First-principles data

crystal  symmetry  system  functional  result
HfZr2TiO8  Cmm2  -  PBEsol  volume per atom 12.0 Å³ per atom
ordered Sn0.25Ge0.125Si0.625  Pm  +4.5% (100) biaxial strain, out-of-plane dimension fixed  r2SCAN  mean nearest-neighbour (NN) spacing 2.491 Å; minimum first-shell distance around Si 2.410 Å; longest center-to-vertex distance in the Si coordination polyhedron 2.661 Å